Simulation summary

SevenNet-0 (machine-learned potential) gives the neutral Sn vacancy (VSn) (site 6 of 6) in Sn6Ge9Si (Cm) (32-atom simulation cell, with respect to the elemental phases) (remark: doubtful: a label or description may not fit the structure that was computed) a formation energy E_f of 0.65 eV.

revTPSS gives a neutral K vacancy in KNaS (P4/nmm) (24-atom cell) a total spin magnetic moment of the cell of 1 μ_B and a maximum spin magnetic moment on a single atom of 0.093 μ_B.

PBEsol gives Ti7HfN4 (Imm2) a volume of 12.4 Å³ per atom.

PBEsol predicts that Pt7Co (Fm-3m) has a ΔHf of -0.02 eV atom⁻¹.

PBEsol gives the (001) facet of Al2Cu3Au (I4_1/amd) (17.2 Å thick) a surface energy of 1.84 J/m^2.

r2SCAN+SOC predicts that a Ga substitutional on Pt (GaPt) in diplatinum silicide (Pt2Si) (I4/mmm) (dopant: Ga, 12.5%) has an electronic DOS in a window of about ±0.4 eV centered on the Fermi energy of 0.356 states/eV per atom.

r2SCAN gives Mg5Ca2As3N2 (I4/mmm) a cell parameter a of 4.221 Å and a cell parameter along the c axis of 23.57 Å.

r2SCAN+SOC gives Se substituting for P (next to 2 Al and 2 In) in In4Al2N3P3 (Cm) (1 in 9) an electronic DOS in a window of about ±0.4 eV centered on the Fermi energy of 0.070 states/eV per atom.